Calculations on the $\mathrm{Hf_{Zr}}$ defect in trigonal ZrTa$_2$SiC$_4$ (space group P3m1) (1 in 4) with SCAN+rVV10 (remark: doubtful: it includes the strain energy of another functional's geometry) yield a substitution energy of -0.15 eV. With r2SCAN, we obtain for a neutral Cu vacancy in Cu6CrO8 (space group Fm-3m) (30-atom cell, from the pure elements) (remark: doubtful: it includes the strain energy of another functional's geometry) a formation energy of 1.85 eV. Calculations on the $\mathrm{Va_{C}}$ (q = 0) defect (next to 2 Nb and 4 Ta) in monoclinic Ta$_5$Nb$_2$MoC$_8$ (space group C2/m) (32-atom cell) with HSE06 yield a density of states within about 0.4 eV of the Fermi level of 0.280 states/eV per atom. Calculations on tetragonal LaCo$_2$BP (space group I4mm) with r2SCAN+rVV10 yield a density of states within about 0.4 eV of the Fermi level of 0.560 states/eV per atom. With HSE06, we obtain for the $\mathrm{H_{O}}$ defect in orthorhombic germanium monoxide (space group Pca2$_1$) (1 in 16) (remark: doubtful) a theoretical widest gap near the Fermi level of 1.032 eV. With PET-OMat-S (machine-learned potential), we obtain for BaTiNiAs2 (space group I-4m2) (remark: without LO-TO splitting) a highest zone-center phonon of 296 cm-1. Calculations on a film, in (001) orientation, of Ni$_8$Ga$_2$Sb (about 11 Å thick (on the ordered crystal's own axes), with Ru for the outermost Ni) with HSE06 yield a magnetic moment of 0.43 μB/atom. Calculations on the (100) face of tetragonal Hf$_2$ZrNbN$_4$ (space group I$\bar{4}$m2) (11.2 Å film) with r2SCAN+SOC (remark: doubtful: it includes the strain energy of another functional's geometry) yield a surface energy of 1.52 J/m2.